DFT results

Calculations on antisite aluminum on the lanthanum sublattice (AlLa) in Ruddlesden-Popper SrLa<sub>2</sub>Al<sub>2</sub>O<sub>7</sub> with r2SCAN with HSE06 band edges yield a no. of unpaired electrons for defect charge +1 of 1 and a no. of unpaired electrons for defect charge 0 of 0.00.